At the r2SCAN+rVV10 level, AsTeS3 (P2_1/c) shows an EFG V_zz (As) of -15.5 ×10²¹ V/m², a η of the EFG at As of 0.04, a magnitude of e²qQ/h at the As site of 116 MHz, a highest ν_NQR(As) of 58.2 MHz, an EFG V_zz (Te) of -62.9 ×10²¹ V/m² and a η of the EFG at Te of 0.30.

At the r²SCAN level, Ti4CoRh3 (P4/mmm) shows a net magnetization of 0.1 μB/atom.

According to r2SCAN+rVV10, Sr2CaP2 (Ibam) has an electron band mass of 0.56 m_0.

According to r2SCAN+rVV10, Cs2TaSBr5 (I4mm) has an enthalpy of formation of -1.6 eV per atom.

At the r2SCAN+U level, NiMnFeO4 (Imma) shows a minimum Fe–O interatomic distance of 1.89 Å, a minimum Mn–O interatomic distance of 1.90 Å and a minimum Ni–O interatomic distance of 2.05 Å.

According to r2SCAN+U, CsPu(PO4)2 (P-3) has a mean Cs Bader volume of 37.8 Å³, a mean Pu Bader volume of 14.9 Å³, a mean P Bader volume of 3.0 Å³ and a mean O Bader volume of 17.4 Å³.

At the r²SCAN level, ordered AgIn0.5Ga0.5O2 (P-3m1) shows an energy offset between the first and second valence bands of 0.00 eV.

At the r²SCAN level, Sc8NSe3S3 (R-3m) shows an EFG V_zz (N) of -0.08 ×10²¹ V/m², a η of the EFG at N of 0.00, a magnitude of e²qQ/h at the N site of 0.041 MHz, a highest ν_NQR(N) of 0.031 MHz, an EFG V_zz (Se) of 3.67 ×10²¹ V/m² and a η of the EFG at Se of 0.07.